PdS2O7 (P21/c) was studied in r2SCAN, where its volume equals 13.3 A^3/atom.